Calculated properties

Formula; Space group; Functional; Result
triclinic Ca4HfN4; P-1; r2SCAN meta-GGA; "strongest IR peak position 514 cm-1; absolute infrared intensity of the most intense band 1487 km/mol; total integrated IR intensity 9057 km/mol; highest polar LO phonon frequency 710 cm-1"
Li3NbO4; I-43m; r2SCAN meta-GGA; "per-axis rms displacement of Li atoms from equilibrium at 0 K 0.087 Å; per-axis rms displacement of Nb atoms from equilibrium at 0 K 0.033 Å; per-axis rms displacement of O atoms from equilibrium at 0 K 0.055 Å"